Calculated properties

With r²SCAN+rVV10, we obtain for a neutral Ge vacancy (site 4 of 7) in Ge7Si (Pm) (32-atom cell, Si-rich) a formation energy of 2.90 eV.
Calculations on a neutral Se vacancy (next to 3 Hf) in HfTaS2Se2 (P3m1) (24-atom cell, from the pure elements) with PET-OMat-S (machine-learned potential) (remark: doubtful: it includes the strain energy of another functional's geometry) yield a formation energy of 2.89 eV.
With PET-OMAD-S (machine-learned potential), we obtain for a neutral Se_i center in rhombohedral Zn2Cd5S6Se (R3m, #160) (42-atom supercell, referenced to the pure elements) a formation energy of 1.87 eV.
Calculations on a neutral V_Sb center in monoclinic Au3Sb2 (gold antimonide) (P21/c, #14) (Sb-rich limit, 30-atom supercell) with WC (remark: doubtful: it includes the strain energy of another functional's geometry) yield a formation energy of 0.19 eV.
With PBEsol, we obtain for a neutral V_Si center (site 1 of 3) in monoclinic Ca4Au5Si3 (calcium gold silicide) (Cm, #8) (36-atom supercell, referenced to the pure elements) a formation energy of 1.58 eV.
Calculations on a neutral Sn_i center in orthorhombic MgSn3Zn2O6 (magnesium tin zinc oxide) (Pmm2, #25) (24-atom supercell, referenced to the pure elements) with rev-vdW-DF2 yield a formation energy of 2.56 eV.
Calculations on a neutral V_P center in tetragonal TaNi4P2 (tantalum nickel phosphide) (P42/mnm, #136) (28-atom supercell, referenced to the pure elements) with SOGGA (remark: doubtful: it includes the strain energy of another functional's geometry) yield a formation energy of 4.00 eV.
With PBEsol, we obtain for a neutral V_Al center (site 2 of 5) in monoclinic Ga2Al5As7 (gallium aluminum arsenide) (Cm, #8) (42-atom supercell, referenced to the pure elements) a formation energy of 3.97 eV.
With rev-vdW-DF2, we obtain for a neutral Hf-on-V antisite in Hf2V3Co (R-3m) (24-atom cell, from the pure elements) (remark: doubtful: it includes the strain energy of another functional's geometry) a formation energy of 0.78 eV.
With PET-OMat-S (machine-learned potential), we obtain for a neutral Al vacancy (site 1 of 5) in Ru2Cu3Al10 (P-1) (30-atom cell, from the pure elements) a formation energy of 2.44 eV.
With OFR2, we obtain for a neutral Sr_i center in tetragonal intermetallic Sr2AuAl7 (P4mm, #99) (40-atom supercell, referenced to the pure elements) (remark: doubtful: it includes the strain energy of another functional's geometry) a formation energy of 3.32 eV.
Calculations on a neutral V_O center (site 2 of 4) in monoclinic Pb2HfTiO6 (lead hafnium titanium oxide) (Cm, #8) (30-atom supercell, referenced to the pure elements) with r²SCAN+rVV10 yield a formation energy of 5.60 eV.
Calculations on a neutral W_Mo center (site 1 of 2) in a sheet of W3Mo2S10 (tungsten molybdenum sulfide) (30-atom supercell, referenced to the pure elements) with PET-OMat-S+D3(BJ) (machine-learned potential) yield a formation energy of 0.21 eV.
Calculations on a neutral Zr vacancy (next to 5 N and 2 O) in Zr5N5O2 (C2/m) (36-atom cell, from the pure elements) with HSE06 (remark: doubtful: it includes the strain energy of another functional's geometry) yield a formation energy of 7.44 eV.
With PBEsol+D3(BJ), we obtain for a neutral Ga-on-As antisite in Ga4NP2As (P-4m2) (32-atom cell, from the pure elements) (remark: doubtful: it includes the strain energy of another functional's geometry) a formation energy of 1.59 eV.
Calculations on a neutral S_Mo center (site 2 of 3) in hexagonal Mo2STe3 (P-6m2, #187) (36-atom supercell, referenced to the pure elements) with LDA (remark: doubtful: it includes the strain energy of another functional's geometry) yield a formation energy of 3.48 eV.
With PBEsol, we obtain for a neutral Co_Rh center in tetragonal CaRhCoP2 (calcium rhodium cobalt phosphide) (I-4m2, #119) (25-atom supercell, referenced to the pure elements) a formation energy of 0.06 eV.
Calculations on a neutral Mn_Al center (site 2 of 2) in tetragonal intermetallic MnRu5Al4 (P4/mmm, #123) (40-atom supercell, referenced to the pure elements) with r2SCAN yield a formation energy of 0.81 eV.
Calculations on a neutral Ge_Zn center (5-fold site) in tetragonal Sr2PtZn3Ge4 (strontium platinum zinc germanide) (P-4m2, #115) (30-atom supercell, referenced to the pure elements) with LDA (remark: doubtful: it includes the strain energy of another functional's geometry) yield a formation energy of 0.14 eV.
With MACE-MPA-0 (machine-learned potential), we obtain for a neutral V_Ta center in cubic Sr3Ta4O12 (strontium tantalum oxide) (Im-3, #204) (38-atom supercell, referenced to the pure elements) a formation energy of 4.67 eV.
Calculations on a neutral Sr vacancy (9-fold site) in Sr3Pd2As3 (P21/m) (32-atom cell, from the pure elements) with PBEsol yield a formation energy of 3.47 eV.
With r2SCAN, we obtain for a neutral Zr_Sn center in hexagonal intermetallic Zr6RuSn2 (P-62m, #189) (27-atom supercell, referenced to the pure elements) a formation energy of 1.81 eV.
With TM, we obtain for a neutral V_Sr center (next to 4 Pd, 6 Sr and 3 Zn) in orthorhombic intermetallic Sr4PdZn3 (Pmm2, #25) (32-atom supercell, referenced to the pure elements) (remark: doubtful: it includes the strain energy of another functional's geometry) a formation energy of 2.18 eV.
With PBEsol, we obtain for a neutral Pd-on-Cd antisite in Pd5CdP (P4/mmm) (28-atom cell, from the pure elements) a formation energy of 1.26 eV.